compound	symmetry	case	functional	remark	change in rigid work of separation per Ti atom relative to the pure crystal [eV]	maximum traction under rigid separation [GPa]	relative change in cohesive strength (peak traction) vs. the pure crystal [%]
Ir	Fm-3m	cleavage through a sheet of Ti on Ir sites in the (111) plane, 3.91 Ti per nm² or 1 per 4 primitive cells of the plane, neutral cell, cut between atomic planes 2.22 Å apart	r²SCAN	not checked against measurements	0.54	43.0	1.3